Calculated properties

compound  system  method  remark  result
rutile-structured TiO2 with Ti-site Si substitution (1 in 8 f.u.)  Cm phase under (110) epitaxial strain to match MoO2  HSE06 on r2SCAN+rVV10 geometries  not checked against measurements; for one orientation of the dopants  computed band gap 3.77 eV
monoclinic (P21/c) Hf0.5Zr0.5O2 with Gd on 6.25% of the cation sites and compensating vacancies on 1.56% of the O sites  stress-free, one quasi-random Hf15Zr15Gd2O63 cell  HSE06 on r2SCAN+rVV10 geometries  not checked against measurements; 4f levels left out  computed band gap (counting any defect levels) 5.31 eV